Computed values

compound; case; functional; remark; ⁶⁷Zn quadrupolar coupling constant C_Q [MHz]
amorphous InGaZnO₄ cooled from the melt at 270 K/ps; Zn atom (bonded to 4 O at 1.85 to 2.09 Å), defect-free, quenched sample 2; r2SCAN with semicore states; "such values missed their lab check; a learned potential made the glass"; -39.1